Task: estimate the PET-OMat-S (machine-learned potential) result for orthorhombic Re₃Co₅ (Pmm2) ((010)-plane biaxial strain: +1.2%).
Answer: energy relative to the unstrained structure 4.626 meV/atom and mean in-plane stress σ∥ (positive = tensile) 4.776 GPa

Task: estimate the PET-OMAD-S (machine-learned potential) result for monoclinic HfTi₃Si₂Ge₂ (Pm) (-3.6% [100] uniaxial strain).
Answer: energy relative to the unstrained structure 16.26 meV/atom and uniaxial normal stress (compression negative) -9.373 GPa

Q: What does PET-OMat-S (machine-learned potential) give for tetragonal lead titanate (P4mm) (under biaxial strain of +2% in the (110) plane, other dimensions fixed) (remark: doubtful: it relaxed to a cell whose proportions differ from the given one's by over 8%)?
A: The energy relative to the unstrained structure is 5.748 meV/atom and the mean in-plane stress σ∥ (positive = tensile) is 3.095 GPa.

Task: estimate the PBE+D3(BJ) result for InGaSe2 (P-3m1) (+2.4% biaxial strain in the (0001) plane, other dimensions held).
Answer: energy relative to the unstrained structure 8.461 meV/atom and mean in-plane stress σ∥ (positive = tensile) 2.059 GPa

Task: estimate the PET-OMat-S (machine-learned potential) result for rhombohedral La₂LuAlO₆ (R3̄) (under biaxial strain of -2.25% in the (0001) plane, other dimensions fixed).
Answer: energy relative to the unstrained structure 16.72 meV/atom and mean in-plane stress σ∥ (positive = tensile) -9.733 GPa

Task: estimate the PET-OMAD-S (machine-learned potential) result for orthorhombic Cu₆SnSb (Pmm2) (+1.5% [001] uniaxial strain).
Answer: energy relative to the unstrained structure 0.601 meV/atom and uniaxial normal stress (compression negative) 0.892 GPa

Q: What does GGA-PBE give for a 2D sheet of Ge₂SSe (under an in-plane biaxial strain of +1.5%)?
A: The energy relative to the unstrained structure is 2.661 meV/atom and the mean in-plane stress (σxx + σyy)/2 (negative in compression) is 0.672 N/m.

Task: estimate the GFN1-xTB (tight binding) result for hexagonal boron nitride (P6̄m2) ((0001)-plane biaxial strain: -1%).
Answer: energy relative to the unstrained structure 6.399 meV/atom and mean in-plane stress σ∥ (positive = tensile) -11.33 GPa

Q: What does GGA-PBEsol give for tetragonal ditantalum silicide (I4/mcm) ((100)-plane biaxial strain: +2%) (remark: doubtful: it includes the strain energy of another functional's geometry)?
A: The energy relative to the unstrained structure is 2.505 meV/atom.

Q: What does r2SCAN meta-GGA give for rhombohedral Ti₃V₂N₅ (R3̄m) (+3% [0001] uniaxial strain) (remark: doubtful)?
A: The energy relative to the unstrained structure is 10.45 meV/atom.

Task: estimate the PET-MAD-S 1.6+D3(BJ) (machine-learned potential) result for sinoite (disilicon dinitride oxide) (+1.2% [100] uniaxial strain).
Answer: energy relative to the unstrained structure 1.494 meV/atom and uniaxial normal stress (compression negative) 3.361 GPa

Task: estimate the PBE+D3 result for Cs2SnI6 (Fm-3m) (+1% biaxial strain in the (110) plane, other dimensions held).
Answer: energy relative to the unstrained structure 0.794 meV/atom and mean in-plane stress σ∥ (positive = tensile) 0.258 GPa

Task: estimate the GGA-PBEsol result for cubic calcium fluoride (uniaxial strain ∥ [001]: +3%, transverse dimensions constant).
Answer: energy relative to the unstrained structure 5.026 meV/atom and uniaxial normal stress (compression negative) 4.686 GPa

Q: What does SevenNet-l3i5 (machine-learned potential) give for trigonal BaSr₂O₃ (P3̄m1) (-3% [0001] uniaxial strain)?
A: The energy relative to the unstrained structure is 6.131 meV/atom and the uniaxial normal stress (compression negative) is -3.319 GPa.

Q: What does PET-MAD-S 1.6 (machine-learned potential) give for Ca2Si3C (R32) (+2.4% uniaxial strain along [1-100], other dimensions held)?
A: The energy relative to the unstrained structure is 4.111 meV/atom and the uniaxial normal stress (compression negative) is 3.011 GPa.

Q: What does r2SCAN meta-GGA give for Ge3Si (P-4m2) (-3% biaxial strain in the (100) plane)?
A: The energy relative to the unstrained structure is 23.95 meV/atom and the mean in-plane stress σ∥ (positive = tensile) is -5.993 GPa.

Task: estimate the PET-OMAD-S (machine-learned potential) result for tetragonal Fe₂Si₅ (P4/mmm) ((001)-plane biaxial strain: -1.5%).
Answer: energy relative to the unstrained structure 6.537 meV/atom and mean in-plane stress σ∥ (positive = tensile) -5.600 GPa

Task: estimate the MACE-MPA-0 (machine-learned potential) result for ScCu2InO4 (P-3m1) (+3% biaxial strain in the (0001) plane, other dimensions held).
Answer: energy relative to the unstrained structure 17.36 meV/atom and mean in-plane stress σ∥ (positive = tensile) 6.325 GPa

Q: What does GGA-PBE give for YF3 (Pnma) (+4.5% biaxial strain in the (001) plane, other dimensions held)?
A: The energy relative to the unstrained structure is 33.94 meV/atom and the mean in-plane stress σ∥ (positive = tensile) is 8.431 GPa.

Q: What does rigid-ion Morse (force field) give for forsterite (Mg2SiO4) (Pnma) (-4.5% uniaxial strain along [100])?
A: The energy relative to the unstrained structure is 10.33 meV/atom and the uniaxial normal stress (compression negative) is -7.069 GPa.

Q: What does MACE-MPA-0 (machine-learned potential) give for Li2TaNbO6 (R-3) (+0.5% uniaxial strain along [11-20])?
A: The energy relative to the unstrained structure is 0.187 meV/atom and the uniaxial normal stress (compression negative) is 1.095 GPa.

Q: What does rigid-ion Morse (force field) give for tetragonal BaTiO3 (P4mm) (+1% biaxial strain in the (001) plane) (remark: doubtful)?
A: The energy relative to the unstrained structure is 1.594 meV/atom and the mean in-plane stress σ∥ (positive = tensile) is 1.982 GPa.

Task: estimate the PET-OMat-S (machine-learned potential) result for orthorhombic WMoIrAg (Pmm2) (+0.8% [100] uniaxial strain).
Answer: energy relative to the unstrained structure 1.154 meV/atom and uniaxial normal stress (compression negative) 2.857 GPa

Task: estimate the PET-MAD-S 1.6 (machine-learned potential) result for orthorhombic Pt₂GeSi (Pmn2₁) ((001)-plane biaxial strain: -3%).
Answer: energy relative to the unstrained structure 21.44 meV/atom and mean in-plane stress σ∥ (positive = tensile) -7.508 GPa